Simulation summary

Task: estimate the HSE06 result for Ni on Si's site in 3C-SiC (F-43m) (3C polytype, charge 0, spin 1, about Cs symmetry, nucleus: C with 3 Si at 1.88 to 1.90 Å and 1 Ni at 1.96 Å, 1.96 Å from the atom with the most spin).
Answer: A_iso(¹³C) -8.09 MHz, ¹³C anisotropic hyperfine parameter b (A∥ = a + 2b) -8.65 MHz, Voronoi spin population of the atom -0.146 electrons, l = 0 projected spin population in the atom's PAW sphere -0.005 electrons and local p-channel spin population (PAW-sphere projection) -0.086 electrons

Q: What does r2SCAN on HSE06 geometries give for a substitutional Hg atom (Hg(C)) in cubic diamond (carbon) (charge -1, spin 1/2, about C3v symmetry, nucleus: C with 4 C at 1.49 to 1.57 Å, 1.49 Å from the atom with the most spin, mean of 3 alike) (remark: in a test radical the isotropic part was over 25% off the all-electron value)?
A: The A_iso(¹³C) is -19.4 MHz and the ¹³C anisotropic hyperfine parameter b (A∥ = a + 2b) is -0.74 MHz.